Zr-Fe-Rh compound Zr3FeRh2 (space group P4/mmm, No. 123) by PET-OMat-S (machine-learned potential) (remark: without LO-TO splitting) => highest Γ-point phonon frequency 203 1/cm
L12 Pt3Ag (space group Pm-3m, No. 221), +1.6% uniaxial strain along [001] by PET-OMat-S (machine-learned potential) (remark: without LO-TO splitting) => highest Γ-point phonon frequency 187 1/cm
ordered Mg0.5Cd0.5HOCl (space group P3m1, No. 156) by DFT (r2SCAN) (remark: without LO-TO splitting) => highest Γ-point phonon frequency 3741 1/cm
Pt-Ag-Cu compound PtAgCu6 (space group P4/mmm, No. 123) by MACE-MPA-0 (machine-learned potential) (remark: without LO-TO splitting) => highest Γ-point phonon frequency 212 1/cm
Sr4PbS5 (strontium lead sulfide) (space group I4/mmm, No. 139) by DFT (PBEsol) (remark: without LO-TO splitting) => highest Γ-point phonon frequency 253 1/cm
FrLuSe2 (francium lutetium selenide) (space group P6_3/mmc, No. 194) by DFT (r2SCAN) (remark: without LO-TO splitting) => highest Γ-point phonon frequency 194 1/cm
V3Se2 (vanadium selenide) (space group I4/mmm, No. 139), on the lattice of V3S2 by rVV10 (remark: without LO-TO splitting) => highest Γ-point phonon frequency 370 1/cm
B2 RhAl, -1% biaxial strain in the (110) plane by DFT (r2SCAN) (remark: without LO-TO splitting) => highest Γ-point phonon frequency 311 1/cm
Fe3Se (iron selenide) (space group Cmcm, No. 63) by hybrid DFT (HSE06) (remark: doubtful: the run may have ended in a false, metastable or unconverged electronic or spin state; without LO-TO splitting) => highest Γ-point phonon frequency 281 1/cm
KRhF6 (potassium rhodium fluoride) (space group R-3, No. 148), at 15 GPa by hybrid DFT (HSE06) (remark: without LO-TO splitting) => highest Γ-point phonon frequency 703 1/cm
Te2O2I7F (space group P1, No. 1) by rVV10 (remark: without LO-TO splitting) => highest Γ-point phonon frequency 747 1/cm
PdAgO2 (palladium silver oxide) (space group Pmmm, No. 47), +2% biaxial strain in the (001) plane, other dimensions held by BEEF-vdW (remark: without LO-TO splitting) => highest Γ-point phonon frequency 485 1/cm